## Ti2HfSe6, atomically thin sheet, in-plane uniaxial ε = +2.4%, ⊥ shortest lattice translation, other dimensions kept constant
GGA-PBEsol results
elastic strain energy: 3.979 meV per atom
uniaxial membrane stress (negative in compression): 1.615 N/m

## TaNbW2Mo2 (space group Amm2), -0.8% biaxial strain in the (100) plane
GGA-PBE results
D(E) averaged from about 0.2 eV below to about 0.2 eV above E_F: 0.470 states/eV per atom